1. RbPu2O6 (space group P-1, #2): DFT-r2SCAN volume magnetization μ_0M 0.33 T
2. SrFeN2 (space group P21/c, #14): DFT-r2SCAN volume magnetization μ_0M 0.18 T, electron spin polarisation at ε_F 21 %
3. K6CuF12 (space group R-3, #148): DFT-r2SCAN volume magnetization μ_0M 0.17 T
4. RbUS2 (space group R-3m, #166): r²SCAN+rVV10 volume magnetization μ_0M 0.31 T, electron spin polarisation at ε_F 100 %